- In₂O₃ (amorphous), In atom (bonded to 5 O; 3.55 Å from the defect) at interstitial H (charge -1; as a hydroxyl; nearest metals In at 2.6 Å, In at 2.7 Å, In at 2.8 Å, In at 2.9 Å and In at 2.9 Å): r2SCAN (remark: such values missed their lab check, which had only other elements; a learned potential made the glass; it may ionize in a larger cell; metals trap two of the electrons, and in HSE06 such forms are almost never as stable as charge +1; includes a lasting rearrangement of the glass) indium-115 quadrupolar coupling C_Q 277 MHz, asymmetry parameter of the nuclear quadrupole interaction 0.57
- gas-phase dissociative electron attachment e⁻ + ZrCpBr3 → ZrCpBr2 + Br⁻: ωB97M-V//ωB97X-D3(BJ) (remark: not checked against measurements) thermochemical onset at 0 K 0.69 eV